| formula | space group | functional | result |
|---|---|---|---|
| Cu$_3$PdSr$_2$Sb$_4$ | #115 | DFT-r2SCAN | absorption cross section per particle volume (C$_{abs}$/V) for a small sphere immersed in water, 400 to 700 nm 18 μm²/μm³; absorption cross section per particle volume (C$_{abs}$/V) for a small sphere immersed in water, 700 to 1350 nm 9.7 μm²/μm³ |
| C2H30MgO18S2 | R-3 | r2SCAN+rVV10 | distance to the convex hull 37 meV atom⁻¹; atomization energy per atom 3.81 eV/atom; volumetric mass density 1.45 g/cm3 |
| C16H15IN2 | P-1 | r2SCAN+rVV10 | energy separation ΔE to the next valence band 0.00 eV |
| Ca₂CoAlO₅ | P1 | DFT-HSE06 | calculated min. direct gap 2.08 eV |
| KGe | #142 | r2SCAN shifted to the HSE06 gap | calculated energy difference ΔE (absorption onset minus band gap) 0.29 eV; threshold energy for direct absorption of 10 per micrometer 2.05 eV; direct absorption coefficient at 589 nm 14 per μm; ideal solar cell efficiency η (thickness L = 0.5 μm, direct absorption) 22.0 % |
| BaN$_2$F | #59 | DFT-HSE06 | calculated energy gap 0.2 eV |
| NbVW2 | F-43m | DFT-r2SCAN | 4d orbital population per Nb atom (occupied states) 4.4; niobium 4d band centre (filled states only, Fermi level at zero) -2.12 eV; 3d orbital population per V atom (occupied states) 3.9; vanadium 3d band centre (filled states only, Fermi level at zero) -1.34 eV; 5d orbital population per W atom (occupied states) 5.0; tungsten 5d band centre (filled states only, Fermi level at zero) -2.30 eV |
| Ag2TeSe3 | Immm | DFT-r2SCAN | 450 nm reflectance 68 %; 550 nm reflectance 68 %; 633 nm reflectance 66 %; 650 nm reflectance 66 % |